DFT results

Calculations on a 2-atom Cu cluster on α-cristobalite SiO2(101) with 4.9 Si-H per nm² (unreacted with the surface) with r2SCAN+rVV10 (remark: this method missed its lab check) yield an energy of the heaped or upright form less the flat-lying form of 0.24 eV.
Calculations on the α-Al2O3(0001)-supported In_4 cluster (bare support) (prior to any reaction with the substrate) with rev-vdW-DF2 (remark: the same calculation in r2SCAN+rVV10 missed its lab check; the flat form isn't level) yield an energy of the heaped or upright form less the flat-lying form of 0.60 eV.
Calculations on 4-atom copper cluster on an unsupported MoS2 monolayer with one out of 16 upper-layer S atoms missing (prior to any reaction with the substrate) with rev-vdW-DF2 (remark: the same calculation in r2SCAN+rVV10 missed its lab check; the flat form isn't level) yield an energy of the heaped or upright form less the flat-lying form of -0.53 eV.
Calculations on Bi_2 on Si(100)-(2×1) fully terminated by H at one H per dimer atom (prior to any reaction with the substrate) with DFT-PBEsol (remark: the same calculation in r2SCAN+rVV10 missed its lab check) yield an energy of the heaped or upright form less the flat-lying form of -0.05 eV.